Calculated properties

amorphous 2:1:2 indium-gallium-zinc oxide, O atom (bonded to 2 In and 1 Zn; 2.96 Å from the defect) at an O vacancy (charge 0; the missing O was bonded to 2 In, 1 Ga and 1 Zn; nearest metals Zn at 1.5 Å, Ga at 1.6 Å, In at 2.7 Å, In at 2.7 Å and Zn at 3.2 Å) by DFT-r2SCAN (remark: such values missed their lab check; a learned potential made the glass) -> C_Q(¹⁷O) 5.93 MHz, EFG asymmetry parameter η 0.48
a-Ga-Zn-O (cation ratio Ga:Zn = 2:1), O atom (bonded to 2 Ga and 1 Zn; 2.77 Å from the defect) (the higher in coupling of 2 such) at interstitial H (charge -1; as H on metal; nearest metals Ga at 1.6 Å, Ga at 2.7 Å, Zn at 3.0 Å, Zn at 3.0 Å and Ga at 3.1 Å) by LAK on r2SCAN geometries (remark: such values missed their lab check; a learned potential made the glass; usually not the lowest form at this charge) -> C_Q(¹⁷O) 5.26 MHz
a-In-Zn-O (cation ratio In:Zn = 1:5), O atom (bonded to 4 Zn; 3.29 Å from the defect) at an O vacancy (charge 0; the missing O was bonded to 1 In and 3 Zn; nearest metals In at 2.1 Å, Zn at 2.2 Å, Zn at 2.5 Å, Zn at 2.7 Å and Zn at 3.1 Å) by LAK on r2SCAN geometries (remark: such values missed their lab check; a learned potential made the glass; it may ionize in a larger cell) -> C_Q(¹⁷O) 2.40 MHz
amorphous Ga-Zn oxide (Ga:Zn = 1:2), O atom (neighbours Zn at 1.85 Å (which has 3 O), Ga at 1.87 Å (4 O), Ga at 1.91 Å (4 O); 1.99 Å from the defect) at an O vacancy (charge +2; the missing O was bonded to 1 Ga and 2 Zn; nearest metals Zn at 1.8 Å, Ga at 1.9 Å, Zn at 2.2 Å, Ga at 3.1 Å and Zn at 3.4 Å) by HSE06 on r2SCAN geometries (remark: such values missed their lab check; a learned potential made the glass; includes a lasting rearrangement of the glass) -> C_Q(¹⁷O) 6.06 MHz, EFG asymmetry parameter η 0.17